Calculated properties

Task: estimate the r²SCAN+rVV10 result for a C atom (in a molecule with no bond to the surface; bonded to 3 H and Si; 3.2 Å above the adsorbate-free surface's top heavy atom; one of 2 alike) of intact adsorbed SiMe3(OMe) on Ru(0001) with one hcp-bound O atom per four top-layer Ru atoms (2×2 periodicity) (coverage 0.99 per nm²).
Answer: C–H bond length 1.09 Å and C–Si bond length 1.86 Å

Q: What does r²SCAN+rVV10 give for a C atom (bonded to H, 2 C and Ru; one of 3 alike) of intact adsorbed RuCp2 on clean (001)-oriented C54 TiSi2 surface (coverage 0.64 per nm²) (remark: the thin slab distorts; the surface is metastable, as it has a lower form; partly dissociated, with a bond stretched by over 18%; a bond of the surface opens)?
A: The C–H bond length is 1.08 Å, the shortest C-C bond distance is 1.43 Å, the longest C–C bond length is 1.44 Å, the C–Ru bond length is 2.39 Å and the vertical position with respect to the top non-H surface atom prior to adsorption is 2.9 Å.

Q: What does r²SCAN+rVV10 give for a C atom (in CHNiO2; bonded to H, 2 O and Ni) of the adsorbed product of the step O-Ni(C5H5)* + HCOOH → O-Ni(O2CH)* + CpH (earlier: NiCp2 binds at O-H and loses Cp as CpH) on α-cristobalite SiO2(101) with 4.9 Q³ silanols/nm² (coverage 0.61 per nm²) (remark: the product may have lower forms)?
A: The C–H bond length is 1.10 Å, the shortest C–O bond length is 1.25 Å, the C-O bond length (max) is 1.27 Å, the C–Ni bond length is 2.34 Å and the vertical position with respect to the top non-H surface atom prior to adsorption is 2.1 Å.

Task: estimate the r²SCAN+rVV10 result for a C atom (bonded to H and 2 C) of intact adsorbed 2,2,6,6-tetramethyl-3,5-heptanedione (enol) on hydroxylated monoclinic HfO2 (-111) facet with 2.3 terminal OH and 2.3 μ-OH groups per nm² (coverage 0.57 per nm²) (remark: at best metastable, as a reacted form is lower).
Answer: C–H bond length 1.08 Å, shortest C-C bond distance 1.37 Å, longest C–C bond length 1.42 Å and vertical position with respect to the top non-H surface atom prior to adsorption 2.5 Å

Q: What does r²SCAN+rVV10 give for a C atom (bonded to H and 2 C, and to C of the surface; one of 3 alike) of intact adsorbed pyridine on clean, symmetrically dimerized (2×1) diamond(100) surface (coverage 0.99 per nm²)?
A: The C–H bond length is 1.09 Å, the shortest C-C bond distance is 1.50 Å, the longest C–C bond length is 1.57 Å, the C–C_surf bond length is 1.55 Å and the vertical position with respect to the top non-H surface atom prior to adsorption is 1.5 Å.

Task: estimate the r²SCAN+rVV10 result for a C atom (bonded to H, N and 2 C; one of 2 alike) of intact adsorbed SiH3(NiPr2) on clean (110) surface of tungsten (coverage 0.88 per nm²) (remark: partly dissociated, with a bond stretched by over 18%; at best metastable, as a reacted form is lower).
Answer: C–H bond length 1.09 Å, C–N bond length 1.48 Å, C–C bond length 1.53 Å and vertical position with respect to the top non-H surface atom prior to adsorption 4.2 Å

Q: What does r²SCAN+rVV10 give for a C atom (in C5H5Mg; bonded to H, 2 C and Mg; one of 5 alike) of the adsorbed product of the step Ge-H* + MgCp2 → Ge-Mg(C5H5)* + CpH on H/Ge(100)-(2×1) (1 ML, one H per dimer atom) (coverage 0.78 per nm²) (remark: the product may have lower forms)?
A: The C–H bond length is 1.08 Å, the C–C bond length is 1.42 Å, the C–Mg bond length is 2.30 Å and the vertical position with respect to the top non-H surface atom prior to adsorption is 4.0 Å.

Q: What does r²SCAN+rVV10 give for a C atom (in C4H12NSi; bonded to 3 H and C; one of 2 alike) of reacted SiH2(NEt2)2 (split into C4H12NSi (on Si) and C4H10N (on Si)) on bare Si(100), with buckled dimers (p(2×2)) (coverage 0.42 per nm²) (remark: other products may be lower)?
A: The C–H bond length is 1.09 Å, the C–C bond length is 1.51 Å and the vertical position with respect to the top non-H surface atom prior to adsorption is 1.7 Å.

Task: estimate the r²SCAN+rVV10 result for a C atom (bonded to 3 H and Si; one of 3 alike) of intact adsorbed SiMe3(NMe2) on hydroxylated wurtzite ZnO(0001) surface with 5.6 OH per nm² in bridge sites (coverage 0.92 per nm²) (remark: the slab has an unscreened polarization field; a bond of the surface opens).
Answer: C–H bond length 1.09 Å, C–Si bond length 1.86 Å and vertical position with respect to the top non-H surface atom prior to adsorption 2.2 Å

Q: What does r²SCAN+rVV10 give for a C atom (bonded to H, 2 C and Hf; one of 2 alike) of intact adsorbed HfCp(NMe2)3 on hydroxylated (-111) surface of monoclinic ZrO2 with 4.5 bridging OH groups per nm² (coverage 0.75 per nm²) (remark: partly dissociated, with a bond stretched by over 18%; at best metastable, as a reacted form is lower; a bond of the surface opens)?
A: The C–H bond length is 1.08 Å, the shortest C-C bond distance is 1.42 Å, the longest C–C bond length is 1.43 Å, the C–Hf bond length is 2.58 Å and the vertical position with respect to the top non-H surface atom prior to adsorption is 3.1 Å.

Q: What does r²SCAN+rVV10 give for a C atom (in C2H6Si; bonded to 3 H and Si; one of 2 alike) of the adsorbed product of the step SiMe3* → SiMe2* + Me* (earlier: SiMe3(NMe2) dissociates at its bond to NMe2) on clean (111) surface of rhodium (coverage 1.01 per nm²) (remark: the product may have lower forms)?
A: The C–H bond length is 1.09 Å, the C–Si bond length is 1.89 Å and the vertical position with respect to the top non-H surface atom prior to adsorption is 3.3 Å.

Task: estimate the r²SCAN+rVV10 result for a C atom (bonded to 3 H and C; 2.4 Å above the adsorbate-free surface's top heavy atom) of intact adsorbed acetylacetone (enol) on OH-terminated α-Al2O3(0001) with terminal and bridging OH densities of 5.1 and 5.1 nm⁻², respectively (coverage 0.73 per nm²) (remark: a bond of the surface opens).
Answer: C–H bond length 1.09 Å and C–C bond length 1.49 Å